We ran MACE-MPA-0 (machine-learned potential) on Sn2HfGeO8 in Cmm2 and found that its volume is 11.8 Å³ per atom.
We ran rev-vdW-DF2 on MgCdZn2Te4 in I-4 and found that its hole mass (harmonic mean over directions) is 0.222 m_e.